Computed values

Formula  Space group  Method  Volume per atom [Å^3/atom]
Cu₂Sn₃  P3̄m1  r²SCAN+SOC  21.1